DFT results

Compound & Space group & Method & Theoretical bandgap energy [eV] \\
\hline
AuInO2 & R-3m, No. 166 & HSE06 hybrid DFT & 1.04 \\